Simulation summary

[r2SCAN+rVV10] Gd_Hf defect at the head-to-tail 90° (011) domain wall in Pca21 Hf0.5Zr0.5O2, a twin that exchanges b and c, by the operation (a,c,b), cations ordered in planes that alternate along a, charge -1, defect at (0, 0, 0) of the non-polar parent's cell, one defect per 75 Å² of wall, wall moving with oxygen staying in its cation tetrahedron (remark: not checked against measurements; the periodic cell distorts the wall's potential step; the wall slides freely from some places; uncorrected for its images' field, which can attract the wall): E_a for domain-wall motion past the defect (overall, easy direction) = 0.279 eV, maximum cumulative energy rise as the domain wall passes the defect, harder direction = 0.359 eV
[r2SCAN on r2SCAN+rVV10 geometries] V_O point defect at the 180° DW on (010) in o-Hf0.5Zr0.5O2 (Pca2_1), with the tetragonal pattern kept and the polar layers in register, cations ordered in planes that alternate along c, at -1% biaxial strain across the polar axis, charge 0, defect at (0.25, 0.75, 0.25) of the non-polar parent's cell, 3-fold O site, one defect per 53 Å² of wall, wall moving with oxygen staying in its cation tetrahedron (remark: not checked against measurements; the wall slides freely from some places): E_a for domain-wall motion past the defect (overall, easy direction) = 0.207 eV, maximum cumulative energy rise as the domain wall passes the defect, harder direction = 0.238 eV
[r2SCAN+rVV10] La dopant on the Hf site at the 180° (010) domain wall in orthorhombic Pca2_1 Hf0.5Zr0.5O2, tetragonal pattern retained, polar layers in registry, alternating cation planes along c, -2% biaxial strain perpendicular to the polar axis, charge state -1, defect at fractional (0, 0, 0) of the non-polar parent, 53 Å² of wall area per defect, wall motion with oxygen remaining inside its cation tetrahedron (remark: not checked against measurements; the wall slides freely from some places; uncorrected for its images' field, which can attract the wall): E_a for domain-wall motion past the defect (overall, easy direction) = 0.520 eV, maximum cumulative energy rise as the domain wall passes the defect, harder direction = 0.668 eV